First-principles data

ωB97M-V//ωB97X-D3(BJ) run on product-side complex in the gas-phase protolytic ligand exchange InFI₂ + HI → InI₃ + HF, in the singlet electronic state (remark: not checked against measurements) finished: relative enthalpy at 298 K (vs. separated reactants) = -109.1 kJ mol⁻¹
PBEsol on r²SCAN geometries run on substitutional beryllium on an tantalum site in a-Ta₅₀Si₂₀N₃₀, site average (remark: not checked against measurements; a learned potential made the glass) finished: site-substitution energy against elemental bulk Be and Ta = 1.29 eV
HSE06 run on hexagonal lanthana (P-3m1), pair made of a vacancy on the O sublattice and an Y dopant on a La site, charge -1, spin 1/2, on the O site with 6 La at a mean 2.73 Å, about C1 symmetry, nucleus: O with 1 Y at 2.29 Å and 3 La at 2.31 to 2.35 Å, 4.56 Å from the atom with the most spin (remark: this charge is never the stable one; the defect's images may have set the spin's place) finished: ¹⁷O hyperfine coupling (A_xx + A_yy + A_zz)/3 = -2.43 MHz, ¹⁷O anisotropic hfi parameter (A∥ − a)/2 = -3.54 MHz, C_Q(¹⁷O) = 0.90 MHz, quadrupolar asymmetry parameter η_Q = 0.89, Voronoi spin population of the atom = 0.064 electrons, site-projected net spin of p character (PAW sphere) = 0.014 electrons
r²SCAN+rVV10//rev-vdW-DF2 run on reaction Si3H8* → SiH3SiH2* + SiH3* on Si-terminated PtSi(011) (axes b < a < c) precovered with 3.8 CH2CHCH2 per nm², lateral cell area: 1.58 nm² (remark: the same calculation in rev-vdW-DF2 missed its lab check on clean surfaces' barriers; the layer rearranges into a higher form than its reference, and a lower one may exist; a lower path, on which other bonds change too, may exist; the clean surface was searched harder than the layer) finished: transition-state destabilization relative to the clean surface, both energies referenced to the gas (positive = less stable) = 1.94 eV
HSE06 run on h-boron nitride, pair made of a vacancy on the B sublattice and a C dopant on a B site, at the measured lattice, charge -1, spin 1/2, about Cs symmetry, nucleus: B with 3 N at 1.38 to 1.47 Å, 2.86 Å from the atom with the most spin finished: ¹¹B nuclear quadrupole coupling eQV_zz/h = 3.59 MHz, quadrupolar asymmetry parameter η_Q = 0.41, Voronoi spin population of the atom = -0.005 electrons, N_s↑ − N_s↓ in the atom's PAW sphere = -0.002 electrons, site-projected net spin of p character (PAW sphere) = -0.008 electrons
PBEsol run on ZrO₂:(Ga,V) in the polar Pca2₁ phase, on 9.38% and 9.38% of cation sites respectively, at zero stress, single quasirandom Zr₂₆Ga₃V₃O₆₄ supercell without domain walls, tensor axes: 1 long axis, 3 along P (P = 0 in fluorite) (remark: not checked against measurements) finished: piezoelectric tensor component d33 = 0.2 pm/V, piezoelectric tensor component d31 = -7.6 pm/V, piezoelectric tensor component d32 = -3.0 pm/V, piezoelectric tensor component d15 = -9.0 pm/V, piezoelectric tensor component d24 = 13.0 pm/V, thin-film piezoelectric coefficient d33,f along c, substrate-clamped = -2.74 pm/V
rev-vdW-DF2 run on reaction SiH₂I₂* → SiHI₂* + H* on Si-terminated tetragonal WSi₂(112) precovered with 9.6 CO per nm², lateral cell area: 1.24 nm² (remark: this method missed its lab check on clean surfaces' barriers; the layer has a lower arrangement that the search missed; the surface itself rearranges; counts from the reactant's rearranged layer; the search may have missed a lower arrangement of the layer; may include a further rebuilding of the surface; the layer is metastable; only an estimate, as no saddle converged; the top lies below the separated reactants or products) finished: saddle-point energy with respect to the gaseous reactant = 0.80 eV
ωB97M-V//ωB97X-D3(BJ) run on gas-phase dissociative electron attachment e⁻ + Y(OH)(OEt)2 → Y(OEt)2 + OH⁻ (remark: not checked against measurements) finished: thermochemical threshold at 0 K = 3.61 eV